At the PBEsol+DMFT at 600 K level, MnK₂F₄ [I4/mmm] (double counting: following, kelvin: 600) shows a DMFT magnetic-ion character of the band-edge states (lesser of the two edge values, 0 if there is no gap or a broad band defines it) of 0.0 %.
At the PBE level, MoSi2-type ZnTi₂ shows a crystallographic density Dx of 5.45 g/cm³, a decomposition energy ΔEd (compound minus competing phases) of -19 meV per atom, a cohesive energy (E_coh) of 4.05 eV atom⁻¹ and a DOS at the Fermi level of 1.08 per eV per atom.
At the HSEsol level, Sn₅S₂I₆ [C2/m] shows a volume per atom of 33.4 Å^3/atom.
According to PBE against the same mixture, PtBrCl [P-1] (compare: mixture) has a PBE decomposition energy Ed (compound minus competing-phase mixture) of 6 meV per atom.
At the PBE level, TaIr3B2 [P6/mmm] shows a total magnetic moment per atom of 0.00 μB per atom.
At the r2SCAN+rVV10 level, ZrMgF₆ [R3̄] shows a total magnetic moment per atom of 0.00 μB per atom.
According to r2SCAN+rVV10, HgB₂O₃F [P3̄] has a theoretical VBM–CBM gap of 3.58 eV.
According to r2SCAN, VO₂ [Pbcn] has a crystallographic density Dx of 4.74 g/cm³, a decomposition energy ΔEd (compound minus competing phases) of 9 meV per atom, a cohesive energy (E_coh) of 6.08 eV atom⁻¹ and a DOS at the Fermi level of 0.15 per eV per atom. In the lab, VO2 (P21/c) shows a density of 4.65 g/cm³ (specific gravity) and a cohesive energy of 5.96 eV per atom (heats of formation).
At the r2SCAN level, Zr₅Cs₂Xe₃S₁₀ [C2/m] shows a total magnetic moment per atom of 0.00 μB per atom.
According to PBE, WSi2N4 [P63/mmc] has a crystallographic density Dx of 6.11 g/cm³, a decomposition energy ΔEd (compound minus competing phases) of -50 meV per atom and a cohesive energy (E_coh) of 6.42 eV atom⁻¹.
According to a study of an altermagnet's splitting in HSE06 (with r2SCAN+U+rVV10's k-mesh correction), MnICl [Pmn2₁] has a mean AM spin splitting at the HSE06 level of 0.042 eV.
According to r2SCAN, spinel Cu₂GeO₄ has a volume per atom of 10.8 Å^3/atom.
According to r2SCAN, zinc-blende GaSb [F-43m] has a formation enthalpy of -0.23 eV atom⁻¹. When it is measured, the formation enthalpy is -41.8 kJ/mol (298 K).
According to r2SCAN, CaN₂ [I4/mmm] has a volume per atom of 12.9 Å^3/atom.
At the r2SCAN level, NiFeSi₂ [Fm3̄m] (spin-restricted) shows a volume per atom of 10.6 Å^3/atom.
At the r2SCAN level, Ga₅FeLu [P4/mmm] (spin-restricted) shows a volume per atom of 16.5 Å^3/atom.